DFT results

[rev-vdW-DF2//r2SCAN+rVV10] fluorinated rutile SnO2(110), with 9.3 F per nm², reaction Sn* + 4 F* + 3 Sn(acac)2(g) → Sn vacancy + SnF(acac)3(g) + 3 SnF(acac)(g) at a top Sn atom (originally bonded to 5 O and 1 F), 1.29 nm² cell (remark: r2SCAN+rVV10 missed its lab check on which materials etch; sensitive to the slab's thickness): overall reaction energy per removed atom = 3.87 eV
[r2SCAN ΔSCF] 4H-SiC (P63mc), complex of interstitial carbon and oxygen at an interstitial site, 4H polytype, charge 0, on the C site with 4 Si at 1.88 to 1.90 Å, atom: C with 2 C at 1.52 to 1.53 Å and 2 Si at 1.72 to 2.01 Å, part of the defect (remark: such values missed their lab check): ΔEB(C 1s) relative to the perfect-crystal C site average = -0.39 eV, initial-state term of ΔEB(C 1s) (reference: mean over C sites in the perfect lattice) = -0.33 eV, screening contribution to the C 1s binding-energy shift vs. the carbon site average in the pristine crystal = -0.06 eV
[HSE06] InGaZnO4 (P2/m), interstitial N, Ga and Zn ordered in rows, charge +1, spin 1, about Cs symmetry, nucleus: In with 5 O at 2.09 to 2.26 Å and 1 N at 2.26 Å, 2.26 Å from the atom with the most spin, mean of 2 alike (remark: this charge is never the stable one): indium-115 quadrupole coupling constant eQV_zz/h = 180 MHz, ηQ = 0.50, local spin population from Voronoi analysis = 0.029 electrons, l = 0 projected spin population in the atom's PAW sphere = 0.004 electrons, integrated p spin density inside the atomic PAW sphere = 0.013 electrons, integrated d spin density inside the atomic PAW sphere = 0.017 electrons
[HSE06 on r2SCAN geometries] amorphous In-Ga-Zn oxide (In:Ga:Zn = 3:1:1), O atom (bonded to 2 In and 2 Zn; 3.47 Å from the defect) at an O vacancy holding one H (charge +1; as H on metal; the missing O was bonded to 2 In and 1 Zn; nearest metals In at 1.9 Å, In at 2.2 Å, Zn at 3.0 Å, Ga at 3.2 Å and In at 3.7 Å) (remark: such values missed their lab check; a learned potential made the glass; includes a lasting rearrangement of the glass): ¹⁷O NMR quadrupolar coupling parameter C_Q = 2.55 MHz
[RPBE//rev-vdW-DF2] the reaction Al(CH3)2Cl* → Al(CH3)Cl* + CH3* on Cu(111) (remark: this method puts whole depositions too far uphill): reaction energy at infinite separation of the adsorbed species = 0.35 eV
[r2SCAN-D4//ωB97X-D3(BJ)] gaseous TaOCl, name: chlorooxotantalum (remark: not checked against measurements; a ground state's spin is unsure; lacks the spin-orbit correction): vertical ionisation energy (VIE) = 7.98 eV, adiabatic ionisation potential (AIP) = 7.83 eV, vertical electron affinity (VEA) = 1.52 eV, adiabatic EA = 1.65 eV
[r2SCAN+rVV10] Ru(0001) with a quarter monolayer of atomic oxygen adsorbed at hcp hollows in a (2×2) arrangement, surface Ru atom (bonded to H and 9 Ru, and to Si of the adsorbate; 1.2 Å below the adsorbate-free surface's top heavy atom) beside reacted SiH3(NMe2) (split into C2H7NSi (on Ru) and 2 × H (on Ru)), 0.99 nm⁻² coverage (remark: other products may be lower): bonded Ru–H distance = 1.70 Å, smallest bond length d(Ru–Ru) = 2.61 Å, longest Ru-Ru bond distance = 2.78 Å, Ru–Si bond length to the adsorbate = 2.33 Å
[r2SCAN with semicore states] amorphous indium gallium zinc oxide with an atomic ratio of In:Ga:Zn = 1:1:2, O atom (bonded to 1 In, 1 Ga and 1 Zn at 1.86 to 2.10 Å), quenched structure 3, no defects (remark: such values missed their lab check; a learned potential made the glass): ¹⁷O NMR quadrupolar coupling parameter C_Q = 4.71 MHz
[HSE06-D3(BJ)//r2SCAN+rVV10] a-HfO2 with a surface OH coverage of 6.7 per nm², reaction Ru(tmm)(CO)3 → Ru(tmm)(CO)2* + CO (Ru(tmm)(CO)3 = tricarbonyl(trimethylenemethane)ruthenium) at a full inhibitor layer of (dimethylamino)trimethylsilane (bound by SiMe3(NMe2) + H* → SiC3H9* + C2H7N; 2.5 per nm²), 1.19 nm² surface unit cell (remark: not checked against measurements; one patch of a glass that a learned potential made; the separated products may be too high): reaction energy from the separated reactants to the separated products = 1.69 eV
[rev-vdW-DF2//r2SCAN+rVV10] initially clean Si(100)-p(2×2) with buckled dimers after adsorption of 6.8 HBr molecules per nm², removal of one surface atom as SiBr4(g), surface unit cell of 1.18 nm² (remark: not checked against measurements; a rebuilt layer, which a real surface needn't reach; an upper bound): energy required for removal at the least strongly held site found, any ligands being taken from the surface = 3.00 eV
[LDA] polar Pca2₁ phase of ZrO2 with 18.8 cat.% Ce, unstressed, disorder represented by a single Zr26Ce6O64 quasirandom cell: orientationally averaged static dielectric constant, clamped cell = 32.1, static dielectric constant along the long a axis at fixed strain = 24.2, strain-clamped static dielectric constant εbb = 30.2, static dielectric tensor component ε33 at fixed strain, with 3 along the polar axis c = 41.7
[PBEsol ΔSCF on r2SCAN+rVV10 geometries] trimethylsilylated α-cristobalite SiO2(101) (2.4 OSiMe3/nm², 2.4 OH/nm²), C atom (in C2H6N; bonded to 3 H and N; C-N 1.47 Å; one of 2 alike) of reacted Sn(NMe2)4 (split into C4H12N2Sn (with no bond to the surface), C2H6N (on Si) and C3H9N (with CH3 from the slab, with no bond to the surface)), 0.61 nm⁻² coverage (remark: its lab check passed, but had no case like this; one of several forms of this termination; other products may be lower): C 1s BE (vs. E_vac of the adsorbate-free surface, one-point calibration to experiment) = 289.57 eV
[B3LYP-D4/C-PCM] the second transition state in the aqueous cleavage of the Si-N bond of Si(NH2)3-N(CH3)2 (a cluster model of SiCN) by H3PO4, 3 further explicit waters, etchant at 1 mol/L, associative path; at this point: Si-N breaks: Si-N bond distance (bond to the leaving group) = 2.955 Å, imaginary frequency magnitude = 54 cm^-1
[ωB97M-V/C-PCM//B3LYP-D4] the aqueous cleavage of the Si-C bond of Si(OSiH3)3-CH3 (a cluster model of a low-k organosilicate) by acid hydrolysis with H3O⁺, 3 further explicit waters, etchant at 1 mol/L, direct path with no adduct (remark: this method missed its lab check; probably too high, as the hydronium must stay beside the bond): Gibbs free energy of the reactant complex relative to the separated reactants at 25 °C = 46.4 kJ mol⁻¹, Gibbs energy of the transition state relative to the separated reactants (Si-O forms, Si-C breaks and 3 H transfers, 25 °C) = 197.9 kJ/mol, G(product complex) − G(separated reactants) at 25 °C = -35.3 kJ mol⁻¹
[CCSD(T)//ωB97X-D3(BJ)] gas-phase DEA reaction CHF2O + e⁻ → CHF2⁻ + O, parent molecule: difluoromethoxy radical (remark: not checked against measurements): reaction threshold energy from thermochemistry at 0 K = 3.48 eV
[optB88-vdW//r2SCAN+rVV10] a-Si3N4 slab terminated by NH2 (4.3 nm⁻²) and NH (4.3 nm⁻²), reaction [C5H7O2]* + Mo(cht)(CO)3 → [C5H7O2]Mo(cht)(CO)2* + CO (Mo(cht)(CO)3 = tricarbonyl(cycloheptatriene)molybdenum) at a full inhibitor layer of acetylacetone (enol) (bound by Hacac + NH2* → C5H7O2* + NH3; 3.4 per nm²), less one molecule per cell,, 1.16 nm² surface unit cell (remark: not checked against measurements; an unconfirmed saddle; its edge-sharing tetrahedra may be unusually reactive; one patch of a glass that a learned potential made; the slab has a lower form): apparent activation energy relative to the separated reactants = 0.55 eV, transition-state energy relative to the adsorbed state = 1.60 eV
[ωB97M-V//ωB97X-D3(BJ)] cleavage of the HCOF–H bond in gas-phase CH2FO, parent molecule: fluoromethoxy radical (remark: not checked against measurements): BDE at 0 K = 0.45 eV
[transition-state theory on r2SCAN+rVV10 (no better than guessing on published processes)] bare Ru(0001) versus amorphous TiO2 with 4.1 OH per nm², initial uptake of tricarbonyl(trimethylenemethane)ruthenium after the inhibitor trimethoxy(propyl)silane (100 Pa; a full layer wherever it stays), precursor at 10 Pa (remark: this method missed its lab check on sticking probabilities; first steps on ideal surfaces, not a film's selectivity; one patch of a glass that a learned potential made; this approach missed its lab check on selectivity; uptake on Ru(0001) may be too high; uptake on TiO2 may be too high): log10[uptake rate on Ru(0001) / uptake rate on TiO2] at 150 °C = 11.8, log10[uptake rate on Ru(0001) / uptake rate on TiO2] at 250 °C = 9.5, log10[uptake rate on Ru(0001) / uptake rate on TiO2] at 350 °C = 7.9
[r2SCAN] W (Im-3m), Be substituting for W at the unstable stacking fault for 1/2[1-11] slip on (110) (remark: not checked against measurements; the reference site may not be converged): segregation energy at the site closest to the fault plane (negative = bound) = -0.765 eV, change in fault energy per 1% of sites, estimated for a dilute random solid solution = -34.7 mJ/m²
[r2SCAN ΔSCF on r2SCAN+rVV10 geometries] O-covered Mo(110) (0.50 ML, threefold sites, 2×1), surface Mo atom (bonded to O and 10 Mo, and to As of the adsorbate; 1.1 Å below the adsorbate-free surface's top heavy atom) beside intact adsorbed AsH3, 0.89 nm⁻² coverage (remark: its lab check passed, but had no case like this; at best metastable, as a reacted form is lower): binding energy of the Mo 3d5/2 photoemission line (zero at the Fermi level, calibrated using one measured line) = 227.97 eV, Mo 3d5/2 core-level shift with respect to the substrate line = 0.07 eV, initial-state Mo 3d5/2 chemical shift referenced to the substrate signal = 0.21 eV, Mo 3d5/2 XPS shift due to final-state effects, measured from the substrate's own peak = -0.14 eV
[PBE0-D3(BJ)//ωB97X-D3(BJ)] gas-phase dissociative electron attachment e⁻ + MgHEt → MgEt⁻ + H (remark: not checked against measurements): reaction threshold energy from thermochemistry at 0 K = 1.92 eV
[ωB97M-V//ωB97X-D3(BJ)] gas-phase ion-pair formation e⁻ + Sn(OMe)3 → Sn(OMe)2⁻ + OCH3⁺ (rearranged) + e⁻ (remark: not checked against measurements): reaction threshold energy from thermochemistry at 0 K = 7.64 eV
[r2SCAN] Cu in an interstitial site at the (10-12) twin boundary of WC-structured TaN, solute coverage of one atom per 0.69 nm² (remark: not checked against measurements): minimum segregation energy over all sites, referenced to an interstitial site in bulk TaN (negative = attractive) = -5.35 eV
[scalar-relativistic LDA] isolated Sn⁰–Lu⁰ atom pair, most stable electronic state found, E = 0 for the dissociated atoms (remark: not checked against measurements): interatomic potential energy U(r) at r = 1.5 Å = 31.77 eV, interatomic potential energy U(r) at r = 1.6 Å = 20.60 eV, interatomic potential energy U(r) at r = 1.8 Å = 8.053 eV, interatomic potential energy U(r) at r = 2 Å = 2.306 eV, interatomic potential energy U(r) at r = 2.2 Å = -0.770 eV, interatomic potential energy U(r) at r = 2.4 Å = -2.190 eV